Computed values

C (space group Fd-3m), Be on C's site next to Sn on C's site, charge +1, spin 1/2, about Cs symmetry, nucleus: Sn with 6 C at 1.97 to 2.28 Å and 1 Be at 2.08 Å, part of the defect, 2.0 Å from the atom with the most spin | DD-PBE0 on HSE06 geometries (remark: the isotropic part lacks core polarization) | isotropic component of the tin-119 hyperfine tensor 674 MHz | anisotropic ¹¹⁹Sn hyperfine coupling constant b (A∥ = a + 2b) -77.1 MHz
partially Cl-substituted H–Si(111), one H per top Si atom before 5.2 H→Cl exchanges per nm², one impact of a neutral 25 eV Ar atom, at the instant of maximum force on the projectile, normal incidence onto a 0 K slab, aimed 0.1 Å from the highest Si, flight line 0.10 Å from H (1.5 Å above the top) and 0.10 Å from Si (at the top) | r2SCAN molecular dynamics (remark: one trajectory, not a mean) | force on the incident particle 17.7 eV/Å | nearest-neighbour projectile–H separation dNN 1.26 angstrom | depth of the incident particle beneath the highest host atom (negative when above) -2.23 angstrom | projectile kinetic energy 15.24 eV